PBEsol gives tetragonal AlBAs$_{2}$ [P$\bar{4}$m2] (-2% biaxial strain parallel to (100)) a lowest optical phonon at the zone centre (negative if imaginary) of 63.57 cm⁻¹, a mean lattice thermal conductivity at 300 K of 32.53 W/(m K), a lattice thermal conductivity across the c axis at 300 K of 40.53 W/(m K), a lattice thermal conductivity along the c axis at 300 K of 16.54 W/(m K) and a mean lattice thermal conductivity at 300 K with a single isotope of each element of 33.21 W/(m K).

HSE06 gives tetragonal Ge2PbSSeTe [I4mm] a calculated band gap of 0.84 eV.

PET-OMAD-S (machine-learned potential) gives orthorhombic InGaAl2N4 [Amm2] a volume of 11.9 Å³/atom.

LDA predicts that monoclinic In$_{2}$TeSe [Cm] ([010] axis strained uniaxially by +3%) has a calculated band gap of 0.20 eV.

rVV10 predicts that trigonal Hf$_{2}$PtTe$_{6}$ [P$\bar{3}$m1] has an elastic constant C33 of 38.66 GPa, an elastic constant C44 of 15.43 GPa and a Poisson's ratio (Hill average) of 0.250.

optPBE-vdW gives tetragonal MgRh$_{2}$Si [P4/mmm] an energy of formation of -0.70 eV/atom.

r2SCAN predicts that CsK2Sb [Fm-3m] (-2% biaxial strain in the (001) plane) has an energy relative to the unstrained cell of 2.783 meV/atom and a mean in-plane stress, positive in tension of -0.538 GPa.

r2SCAN predicts that monoclinic MgAgInSn [Cm] has a density of states within about 0.2 eV of the Fermi level of 0.289 states/eV per atom, a mean Fermi velocity of 6.908 10⁵ m/s, a Drude plasma energy (mean over directions) of 4.729 eV and a resistivity times mean free path, ρλ (mean over directions) of 20.63 10⁻¹⁶ Ω m².